First-principles data

Zn4Cu2Rh in I4/mmm
functional: PBEsol+DMFT
largest persistent d-electron local moment in the paramagnet: 0.041 μ_B
max. d-shell μ_inst: 1.031 μ_B
m*/m_band: 1.030

ordered CdS0.4Se0.6 in R3m, under biaxial strain of +1% in the (0001) plane, other dimensions fixed
functional: PET-OMat-S (machine-learned potential)
E_strained − E_unstrained: 1.906 meV per atom
mean in-plane stress (negative in compression): 1.050 GPa